Computed values

At the r2SCAN level, La2NiGe3 in P6/mmm shows a mean Bader basin volume (La) of 22.8 Å³, a mean Bader basin volume (Ni) of 18.1 Å³ and a mean Bader basin volume (Ge) of 23.2 Å³.
At the r2SCAN+rVV10 level, La₂MgN in R3m, no. 160 shows a mean Bader basin volume (La) of 26.5 Å³, a mean Bader basin volume (Mg) of 36.4 Å³ and a mean Bader basin volume (N) of 14.8 Å³.
According to r2SCAN, LaRhIrGa2 in I-4m2 has a mean Bader basin volume (La) of 21.2 Å³, a mean Bader basin volume (Rh) of 19.6 Å³, a mean Bader basin volume (Ir) of 22.7 Å³ and a mean Bader basin volume (Ga) of 15.3 Å³.
According to r2SCAN, Hf₆PtIn₂ in P6̄2m, no. 189 has a mean Bader basin volume (Hf) of 18.5 Å³, a mean Bader basin volume (Pt) of 27.2 Å³ and a mean Bader basin volume (In) of 27.2 Å³.
At the r2SCAN+U level, RaSrCo2O6 in Amm2 shows a mean Bader basin volume (Ra) of 24.2 Å³, a mean Bader basin volume (Sr) of 17.8 Å³, a mean Bader basin volume (Co) of 6.5 Å³ and a mean Bader basin volume (O) of 12.6 Å³.
At the r2SCAN+rVV10 level, C₄H₆Cl₄N₂Te in P1̄, no. 2 shows a mean Bader basin volume (C) of 9.7 Å³, a mean Bader basin volume (H) of 6.1 Å³, a mean Bader basin volume (N) of 20.9 Å³, a mean Bader basin volume (Te) of 18.0 Å³ and a mean Bader basin volume (Cl) of 31.9 Å³.
According to r2SCAN, Cs2K4Mg2O5 in C2/m has a mean Bader basin volume (Cs) of 36.9 Å³, a mean Bader basin volume (K) of 20.5 Å³, a mean Bader basin volume (Mg) of 6.4 Å³ and a mean Bader basin volume (O) of 22.5 Å³.
According to r2SCAN+U, Cu₃As₄O₆F₆ in I23, no. 197 has a mean Bader basin volume (Cu) of 8.6 Å³, a mean Bader basin volume (As) of 16.5 Å³, a mean Bader basin volume (O) of 13.3 Å³ and a mean Bader basin volume (F) of 14.2 Å³.
According to r2SCAN, TbMn₆Ge₆ in P6/mmm, no. 191 has a mean Bader basin volume (Tb) of 15.3 Å³, a mean Bader basin volume (Mn) of 11.8 Å³ and a mean Bader basin volume (Ge) of 17.3 Å³.
At the r2SCAN level, Ba2SrPd2 in P4/mbm shows a mean Bader basin volume (Ba) of 30.7 Å³, a mean Bader basin volume (Sr) of 31.4 Å³ and a mean Bader basin volume (Pd) of 36.6 Å³.
According to r2SCAN+rVV10, Ba₃Bi₂O in Pbam, no. 55 has a mean Bader basin volume (Ba) of 29.7 Å³, a mean Bader basin volume (Bi) of 50.5 Å³ and a mean Bader basin volume (O) of 19.9 Å³.
According to r2SCAN, LaIr3Pd2 in P6/mmm has a mean Bader basin volume (La) of 19.4 Å³, a mean Bader basin volume (Ir) of 18.9 Å³ and a mean Bader basin volume (Pd) of 15.5 Å³.